Heusler MnRh$_{2}$Ge; PW91; net spin moment 1.17 Bohr magnetons per atom; vs expt.: saturation moment per atom = 1.07 μB (L2_1)